Simulation summary

## calcite-type vanadium(III) borate
optB88-vdW results
average DOS within approximately ±0.2 eV of the Fermi level: 0.429 states/eV per atom
spin polarisation in the vicinity of the Fermi level: 100 %
largest local magnetic moment (spin contribution): 1.898 μB

## hexagonal hafnium diboride
WC results
average DOS within approximately ±0.2 eV of the Fermi level: 0.092 states/eV per atom